First-principles data

Ba₃Ti₂O₇ (barium titanium oxide) (Fmm2, orthorhombic), biaxial ε_∥ = +2%, (001) plane by PBE → mean electron mass 0.98 electron masses
La₈N₄O₃Se₃ (Pm, monoclinic) by PBEsol → mean electron mass 0.85 electron masses
Sr₂ZrSnO₆ (strontium zirconium tin oxide) (Fm-3m, cubic) by r2SCAN → mean electron mass 0.38 electron masses
AsTaBr₈ (P2/m, monoclinic) by LDA → mean electron mass 0.45 electron masses
ordered W₀.₇₅Mo₀.₂₅O₃ (Pmm2, orthorhombic), +2.4% strain along [010], no Poisson relaxation by PBE (remark: doubtful) → mean electron mass 0.24 electron masses
HfGe₂SiO₈ (P3, trigonal) by PBE → mean electron mass 0.86 electron masses
Mo₃S₅Te, 2D form by GFN1-xTB (tight binding) → mean electron mass 0.59 electron masses
ordered InGa₀.₅Al₀.₅S₃ (P-6m2, hexagonal) by LAK → mean electron mass 0.20 electron masses